β-Si3N4, As substitutional on Si (AsSi) by DD-RSH-CAM (remark: this charge state isn't settled) -> distance between As and its nearest neighbor N in the -5 charge state 1.98 Å, off-centre displacement of the As atom at charge -5 2.38 Å